{"formula": "Sr₄AgAu₂Bi", "sg": "R-3m", "xc": "PET-OMat-S (machine-learned potential)", "softest optical mode frequency at q = 0 (negative if unstable) [1/cm]": 36.47}